First-principles data

crystal  symmetry  system  functional  remark  result
wurtzite CdSe  P63mc  Sb on Cd's site  DD-RSH-CAM  a further charge may be stable; a charge may not be stable  maximum stable charge state 3 e
2H-molybdenum(IV) selenide  -  Al incorporated on the Mo sublattice (Al_Mo)  r2SCAN+rVV10 with HSE06 band edges  this method missed its lab check  maximum stable charge state 0.00 e
4H-carborundum  -  Y incorporated on the Si sublattice (Y_Si), lattice site of multiplicity 2 and Wyckoff letter a, bonded to 4 C, bond lengths averaging 1.88 Å  HSE06  not checked against measurements  maximum stable charge state 1 e; lowest stable charge state -1 e
ordered PbZr0.5Ti0.5O3  R3m, rhombohedral  La incorporated on the Pb sublattice (La_Pb), lattice site of multiplicity 3 and Wyckoff letter a, bonded to 9 O, bond lengths averaging 2.77 Å  r2SCAN with HSE06 band edges  a further charge may be stable; this method missed its lab check  maximum stable charge state 1 e; lowest stable charge state 0.00 e
α-tin(II) oxide  P4/nmm, tetragonal  Na incorporated on the Sn sublattice (Na_Sn)  DD-RSH-CAM  this method missed its lab check  maximum stable charge state 0.00 e; lowest stable charge state -1 e
Y3Al5O12 garnet  -  Ti incorporated on the Y sublattice (Ti_Y)  DD-RSH-CAM  this method missed its lab check  maximum stable charge state 1 e; lowest stable charge state -1 e
Dy2O3  Ia-3  substitutional Sn on the Dy site, on the 8a site with 6 O neighbours at a mean 2.28 Å  r2SCAN with HSE06 band edges  this method missed its lab check  maximum stable charge state 1 e; lowest stable charge state -1 e
α-quartz silicon(IV) oxide  -  Pb incorporated on the Si sublattice (Pb_Si)  DD-RSH-CAM  a charge may not be stable; the carriers may be the host's own; a further charge may be stable  maximum stable charge state 2 e
ZnTe (zinc telluride)  -  interstitial N atom (N_i)  r2SCAN+rVV10 with HSE06 band edges  a lower state may be missing  maximum stable charge state 1 e
wurtzite CdS  P63mc  Zr on Cd's site  DD-RSH-CAM  a further charge may be stable  maximum stable charge state 2 e; lowest stable charge state 0.00 e
α-gallium sesquioxide  -  Ta incorporated on the Ga sublattice (Ta_Ga)  r2SCAN with HSE06 band edges  a further charge may be stable  maximum stable charge state 2 e; lowest stable charge state 0.00 e
CuAu-I Ga0.5Al0.5As  -  Si incorporated on the Ga sublattice (Si_Ga), ordered phase of the alloy  DD-RSH-CAM  this method missed its lab check  maximum stable charge state 1 e; lowest stable charge state 0.00 e
c-boron nitride  -  interstitial Zn atom (Zn_i)  DD-RSH-CAM  a lower state may be missing; a further charge may be stable; this method missed its lab check  maximum stable charge state 2 e
tetragonal perovskite barium metatitanate  -  Ge incorporated on the Ti sublattice (Ge_Ti)  r2SCAN with HSE06 band edges  the perfect host is probably unstable at 0 K  maximum stable charge state 1 e; lowest stable charge state 0.00 e
orthorhombic Sb2Se3  Pnma  Er on Sb's site, on the 4c site with 6 Se neighbours at a mean 2.95 Å  HSE06  -  maximum stable charge state 2 e
GaAs (gallium monoarsenide)  -  Au incorporated on the Ga sublattice (Au_Ga)  HSE06  -  maximum stable charge state 0.00 e; lowest stable charge state -2 e
2H-tungsten(IV) selenide  -  As incorporated on the Se sublattice (As_Se)  DD-RSH-CAM  this method missed its lab check  maximum stable charge state 0.00 e; lowest stable charge state -1 e
ordered Ge0.25Si0.75  P-4m2, tetragonal  Rh incorporated on the Ge sublattice (Rh_Ge), ordered phase of the alloy  r2SCAN with HSE06 band edges  this method missed its lab check  maximum stable charge state 1 e; lowest stable charge state -1 e
ZrO2 (zirconium(IV) oxide)  P4_2/nmc, tetragonal  As incorporated on the O sublattice (As_O)  HSE06  not checked against measurements  maximum stable charge state 7 e; lowest stable charge state -1 e
GaN (gallium mononitride)  -  interstitial Pd atom (Pd_i)  r2SCAN with HSE06 band edges  a lower state may be missing; a further charge may be stable; a charge may not be stable  maximum stable charge state 3 e
InAs (indium monoarsenide)  -  interstitial Pt atom (Pt_i)  DD-RSH-CAM  a lower state may be missing; a further charge may be stable; this method missed its lab check  maximum stable charge state 1 e; lowest stable charge state 0.00 e
ferroelectric LiNbO3  R3c  interstitial Ru  DD-RSH-CAM  a lower state may be missing; a further charge may be stable; the carriers may be the host's own; a charge may not be stable; this method missed its lab check  maximum stable charge state 6 e
ordered Sc0.125Al0.875N  Cm, monoclinic  Ru incorporated on the Al sublattice (Ru_Al), atomically ordered alloy, substitution at the 2a Wyckoff site, 4 neighbouring N atoms, average site–N distance 1.91 Å  DD-RSH-CAM  the carriers may be the host's own; a charge may not be stable  maximum stable charge state 3 e
AlAs (aluminium arsenide)  -  Co incorporated on the Al sublattice (Co_Al)  HSE06  this method missed its lab check  maximum stable charge state 0.00 e; lowest stable charge state -1 e